DFT results

Ti3MoRu3Co [P4mm, no. 99], +3% isotropic strain within the (100) plane; r²SCAN; net magnetization 0.25 μB/atom